First-principles data

With rigid-ion Morse (force field), we obtain for Mg4MnO5 [R-3m] (-0.8% uniaxial strain along [0001]) a V/N of 10 A^3/atom.
Calculations on monoclinic GaAlO3 [Cm, #8] (+1% biaxial strain in the (001) plane) with DFT-PBEsol yield a V/N of 10 A^3/atom.
Calculations on ScInAlN3 [Imm2] (-1% uniaxial strain along [001]) with SevenNet-l3i5 (machine-learned potential) yield a V/N of 11 A^3/atom.
Calculations on orthorhombic FePdB2 [Amm2, #38] with DFT-PBE yield a V/N of 9 A^3/atom.